RbLiTa2O6 (space group Cmmm), on the lattice of KLiTa2O6 / HSE06@PBE / theoretical E_g (direct) 4.076 eV
ZrTi2O6 (space group C222) / r2SCAN meta-GGA / theoretical E_g (direct) 4.190 eV